1. Ni2CuIn3 (Cmmm, No. 65): DFT-PBEsol (remark: without LO-TO splitting) highest-frequency Γ mode without LO–TO splitting 247 cm^-1